r2SCAN predicts that Ti2Fe3Ir [P63/mmc] has a modulus of the Ti atomic spin moment with SO coupling of 0.94 μB, a modulus of the Fe atomic spin moment with SO coupling of 2.56 μB, a modulus of the Ir atomic spin moment with SO coupling of 0.37 μB and a total spin mag. moment incl. SO coupling of 5.34 μB per formula unit.
r2SCAN gives Ti6IrGa5 [Immm] a modulus of the Ti atomic spin moment with SO coupling of 0.15 μB.
r2SCAN gives LaFe4Sn6 [I-42m] a modulus of the Fe atomic spin moment with SO coupling of 2.62 μB and a total spin mag. moment incl. SO coupling of 9.74 μB per formula unit.
r2SCAN gives ScZrCoIr [F-43m] a modulus of the Zr atomic spin moment with SO coupling of 0.15 μB, a modulus of the Co atomic spin moment with SO coupling of 1.55 μB, a modulus of the Ir atomic spin moment with SO coupling of 0.18 μB and a total spin mag. moment incl. SO coupling of 1.07 μB per formula unit.
r²SCAN+rVV10 gives CsHg2PuCl8 [P-1] a modulus of the Pu atomic spin moment with SO coupling of 4.49 μB and a total spin mag. moment incl. SO coupling of 4.85 μB per formula unit.
r²SCAN+rVV10 predicts that NaOsOCl4 [C2/m] has a modulus of the Os atomic spin moment with SO coupling of 0.82 μB.
r2SCAN predicts that RhPtCu3 [C2/m] has a modulus of the Rh atomic spin moment with SO coupling of 0.16 μB and a total spin mag. moment incl. SO coupling of 0.19 μB per formula unit.
r²SCAN+rVV10 predicts that Rb2LiCmBr6 [Fm-3m] has a Cm-site μ_spin magnitude (incl. SO coupling) of 6.55 μB and a total spin mag. moment incl. SO coupling of 6.84 μB per formula unit.
r2SCAN predicts that LiAcPuO5 [C2/c] has a modulus of the Pu atomic spin moment with SO coupling of 1.79 μB.
r²SCAN+rVV10 predicts that EuMn2Sb2 [P-3m1] has a modulus of the Eu atomic spin moment with SO coupling of 6.82 μB, a modulus of the Mn atomic spin moment with SO coupling of 4.21 μB and a total spin mag. moment incl. SO coupling of 6.97 μB per formula unit.
r²SCAN+rVV10 predicts that Cs2Au2UTe4 [C2/m] has a modulus of the U atomic spin moment with SO coupling of 2.12 μB.
r2SCAN gives Y2Pa2Se7 [Imm2] a modulus of the Pa atomic spin moment with SO coupling of 0.78 μB.